AlGaGe$_{2}$Se$_{2}$ (P2/m) by r²SCAN+D3(BJ) => bulk modulus 37 GPa
BaPdCuSi (R3m) by PET-MAD-S 1.6 (machine-learned potential) => Voigt–Reuss–Hill shear modulus 23.95 GPa, isotropic Young's modulus in the Voigt–Reuss–Hill (VRH) scheme 63.68 GPa, elastic stiffness c11 121.9 GPa, elastic stiffness c12 52.64 GPa, elastic stiffness c13 32.23 GPa, elastic stiffness c33 92.32 GPa
CaAgSeCl (R$\bar{3}$m), Cd substitutional on Ag, 1/8 substitution by r²SCAN+D3(BJ) => length of lattice vector a 4.247 Å, c-axis length 37.54 Å, average bond length at the dopant site (7 nearest neighbors) 2.866 Å, volume change per atom 1.119 %
Ti4NiCu (P4/mmm) by MACE-MPA-0 (machine-learned potential) => elastic stiffness c44 85.53 GPa, isotropic Poisson ratio (VRH) 0.338, longitudinal wave velocity of the polycrystalline aggregate 6.155 km/s, isotropic aggregate V$_{S}$ 3.044 km/s, Debye temperature from elastic constants 411.8 K
La$_{6}$Sb$_{3}$As$_{2}$Te (C2/m), neutral missing La atom (next to 3 As and 3 Sb), 36-atom supercell, referenced to the pure elements by TM (remark: doubtful: it includes the strain energy of another functional's geometry) => E$_{f}$ 5.28 eV
YbMgGe (Pnma), neutral missing Yb atom, 24-atom supercell by MS-PBEl => N(E) within ~0.4 eV of E$_{F}$ 0.360 states/eV per atom
Rb$_{2}$TeAt$_{6}$ (I4/m), neutral At-on-Te antisite, 36-atom supercell by TM => computed widest band gap in the vicinity of the Fermi level 0.394 eV, computed HOMO-LUMO energy gap ΔE$_{HL}$ 0.164 eV
RaAs3 (C2/m), Rb substituting for Ra, 1 in 8 by GGA-PBEsol => N(E) within ~0.4 eV of E$_{F}$ 0.138 states/eV per atom
Ta2NbWCo8 (P3m1), neutral Co vacancy (site 1 of 4), 36-atom cell, from the pure elements by PET-OMat-S (machine-learned potential) => E$_{f}$ 1.93 eV
L12 Pt$_{3}$Sn (Pm$\bar{3}$m) by rev-vdW-DF2 => N(E) within ~0.4 eV of E$_{F}$ 0.350 states/eV per atom
Zr5S2 (C2/c), (001) surface, 6.4 Å film by DFT-LDA => work function Φ 3.84 eV
Ba2SnPbRh2Ge4 (Amm2) by HSE06 hybrid DFT => N(E) within ~0.4 eV of E$_{F}$ 0.336 states/eV per atom, ω$_{max}$(Γ) of the simulation cell 211.4 cm^-1, alloy formation enthalpy from the I4mm parent compounds BaSnRhGe$_{2}$ and BaPbRhGe$_{2}$ -0.786 meV atom⁻¹